A15 Zr₃Sn (space group Pm3̄n)
functional: r2SCAN
K0: 106 GPa

antiperovskite Ca3SnO (space group Pm-3m)
functional: r2SCAN
K0: 60 GPa

Ba3(AsO4)2 (space group R-3m)
functional: r2SCAN
K0: 78 GPa

AgCd₇ (space group P6̄m2)
functional: PBEsol
K0: 70 GPa

Sc₃SeS₂ (space group P3̄m1)
functional: r2SCAN
K0: 100 GPa

La₂MnPd₉ (space group P4/mmm)
functional: r2SCAN
K0: 128 GPa

Sc₂Sn₂O₇ (space group P2₁/c)
functional: r2SCAN
K0: 120 GPa

VP2O7 (space group P21)
functional: r2SCAN+U
K0: 71 GPa

CrB-type manganese monoboride
functional: r2SCAN
K0: 254 GPa

ordered In₀.₅Ga₀.₅Bi (space group P4̄m2)
functional: r2SCAN+rVV10
K0: 37 GPa

cubic spinel cobalt ferrite
functional: r2SCAN
K0: 178 GPa
experiment: bulk modulus = 185.7 GPa

SrGa₂O₄ (strontium gallate) (space group Pnma)
functional: r2SCAN
K0: 174 GPa